La2ScCrS6 (P21/c), (010) surface, ending in S over S and La, from the bulk band edges | r2SCAN | electron affinity 4.81 eV
alpha-quartz SiO₂ (P3₂21, #154), F–vacancy complex (F_{O}–Va_{O}) | HSE06 (remark: F_O–v_O(+3) may not be converged) | net spin moment (charge +3) 0 μB
AgSbF₆ (Ia3̄, #206), native Ag interstitial (Agᵢ), defect formation energy minimized over growth conditions | r2SCAN with HSE06 band edges | formation energy with Fermi level in mid gap 0.32 eV
Ag₂In₂Se₃S (C2, #5), vacant Ag site (Va_{Ag}) | DD-RSH-CAM | transition level above valence band (0/-1) 0.04 eV | transition level below conduction band (0/-1) 1.50 eV
Cu4CdZnSn2S8 (P-42m), interstitial H | r2SCAN with HSE06 band edges (remark: further charges may be stable) | transition level above valence band (+1/-1) 1.06 eV | transition level below conduction band (+1/-1) 0.07 eV
CaAg2F4 (Cmmm), (241) surface, ending in 2 F over CaAg2, from the bulk band edges | r2SCAN | electron affinity 4.68 eV
eta-Mn₃N₂ (I4/mmm, #139), dilute Sb dopant | r2SCAN (remark: it replaces Mn; with a chemical potential of -0.29 eV for the replaced atom) | heat of solution from its element 2.77 eV
Mn2RuSi (F-43m), (100) surface, ending in MnRu over MnSi | r2SCAN | work function 4.21 eV
Mg₂P₂Se₆ (R3̄, #148), I on the Se site (I_{Se}) | r2SCAN+rVV10 with HSE06 band edges | emission width at 300 K (hole capture at charge 0) 0.41 eV
Bi₂FeO₆ (P4₂/mnm, #136) | r2SCAN+U | states at Fermi level with spin-orbit coupling 0.20 per eV per atom
MnSiO3 (C2/c), neutral Mn vacancy, site 4e at 0 0.74 0.25, Mn-rich | r2SCAN+U | formation energy 4.06 eV
Mg₂Mo₃O₈ (P6₃mc, #186), Li on the Mg site (Li_{Mg}), Wyckoff position 2b at (1/3, 2/3, 0) | HSE06 (remark: further charges may be stable) | transition level above valence band (0/-1) 0.95 eV | transition level below conduction band (0/-1) 2.04 eV
HfZrO₄ (Pc, #7), Al–Ga complex (Al_{Hf}–Ga_{Hf}), ordered alloy | HSE06 (remark: the host may rearrange around Al_Hf–Ga_Hf(0)) | binding energy (positive if they attract) (Al_Hf(0) + Ga_Hf(0) → Al_Hf–Ga_Hf(0)) 1.69 eV
C₇H₇LiO₄ (P2₁/c, #14) | r2SCAN+rVV10 with HSE06 band edges (remark: only lower bounds) | n type limit below conduction band 0.34 eV
PdSnTe₄ (P2/m, #10) | r2SCAN+rVV10 | volume 27.4 Å³ per atom
rutile TiO₂ (P4₂/mnm, #136), Cu on the Ti site (Cu_{Ti}), defect formation energy minimized over growth conditions | r2SCAN with HSE06 band edges (remark: further charges may be stable) | formation energy with Fermi level in mid gap 1.07 eV
Sn₂TeS₃ (C2/m, #12), S antisite on the Sn site (S_{Sn}), Wyckoff position 4i (0.25, 0, 0.5), at the chemical potential limit that most favours the defect | r2SCAN+rVV10 with HSE06 band edges (remark: further charges may be stable) | formation energy with Fermi level at valence band top (charge +2) 2.08 eV | formation energy with Fermi level at valence band top (charge +1) 2.64 eV | formation energy with Fermi level at valence band top (charge 0) 2.49 eV
tetragonal BaTiO3 (P4mm), Nb on Ti's site | HSE06 (remark: further charges may be stable; By its imaginary polar vibration the perfect crystal would distort at 0 K, and these numbers are for the undistorted form) | transition level above valence band (+1/0) 3.35 eV | transition level below conduction band (+1/0) 0.00 eV
Cs₃OF (P2₁/m, #11) | HSE06 (remark: The free layer's ionisation energy lies outside the usual range, so it may be wrong) | calculated layer band gap 1.21 eV
MnIr₄(101) surface (I4/m, #87), terminated by half a layer of Mn over Ir | r2SCAN | outer atoms move out from slab middle (Mn) -0.08 Å
InGa₇As₈ (F4̄3m, #216), neutral vacant In site (Va_{In}), μ_In at the In-rich limit | r2SCAN | unrelaxed formation energy 3.92 eV
schafarzikite-type MgSb₂O₄, Sb antisite on the Mg site (Sb_{Mg}) | HSE06 | transition level above valence band (+3/+1) 1.83 eV | transition level below conduction band (+3/+1) 1.59 eV | transition level above valence band (+1/-1) 2.93 eV | transition level below conduction band (+1/-1) 0.50 eV
NdMgGa(0001) surface (P6̄2m, #189), terminated by Mg₃Ga₂ over Nd₃Ga | r2SCAN | work function 3.65 eV
BaAgAs (P6₃/mmc, #194), vacant Ba site (Va_{Ba}) | HSE06 | transition level above valence band (0/-1) 0.00 eV | transition level below conduction band (0/-1) 0.69 eV | transition level above valence band (-1/-2) 0.02 eV | transition level below conduction band (-1/-2) 0.67 eV